DFT results

compound; space group; case; functional; remark; frequency below which phonons carry 50% of the heat [THz]; phonon mean free path Λ corresponding to a normalized cumulative thermal conductivity of 50% [nm]
3C-SiC; F-43m; interstitial O, neutral, 1e20 defects/cm³, 300 K, relaxation-time approximation; HSE06 (partly with r2SCAN force constants) + T-matrix and Boltzmann transport; "the same calculation in r2SCAN missed its lab check; from a small supercell, whose images affect the defect strongly; rough, as an atom is too loosely held to be harmonic"; 4.0; 700